DFT results

Formula & Space group & Functional & Lowest optical phonon at the zone centre (negative if imaginary) [cm⁻¹] \\
\hline
ordered Sc$_{0.5}$Al$_{0.5}$N & Pmm2, no. 25 & r2SCAN & 122.3 \\